Calculated properties

| Crystal | Case | Method | Remark | Result |
|---|---|---|---|---|
| Ga-Zn-O in the amorphous phase (Ga:Zn at. ratio 2:1) | O atom (bonded to 2 Ga and 1 Zn; 2.19 Å from the defect) at an O vacancy with one H 3.0 Å away (charge -1; as H on metal; the missing O was bonded to 2 Ga and 2 Zn; the metals nearest to the vacant site are Ga at 1.1 Å, Ga at 1.7 Å, Zn at 2.5 Å, Ga at 3.2 Å and Zn at 3.4 Å) | DFT-r2SCAN | not checked against measurements; a learned potential made the glass; metals trap two of the electrons; includes a lasting rearrangement of the glass; without the cell's charged background, about 0.2 eV higher per unit of positive charge; with the core hole its sign may differ | initial-state O 1s binding-energy shift (relative to its element's mean in the defect-free film) -0.01 eV; initial-state O 1s binding-energy shift (relative to the same atom without the defect) 0.27 eV |
| reaction RhCp(CO)2* + O* → RhCp(CO)* + CO2* on Rh(111) | - | harmonic transition-state theory on RPBE//rev-vdW-DF2 | an adsorbate's ring lies on the surface, and has nearly left its metal; a lower path, on which other bonds change too, may exist | log10 of the backward rate constant in s⁻¹ (300 °C, per site at unit coverages) 1.5 |